First-principles data

formula, symmetry, system, functional, remark, formation energy E_f [eV]
HfTiO4, Pnc2, "neutral O vacancy defect (VO) (next to 1 Hf and 2 Ti), 24-atom cell, from the pure elements", HSE06, -, 6.21
Zr4AlC3, P63/mmc, "neutral C interstitial, 48-atom cell, from the pure elements", LDA, doubtful: it includes the strain energy of another functional's geometry, 0.49